First-principles data

We ran r²SCAN on Cs6Sn2BiSb5 [#1] and found that its Cs3SnSb3–Cs3SnBi3 mixing energy (Cm endmembers as reference) is -3.116 meV atom⁻¹.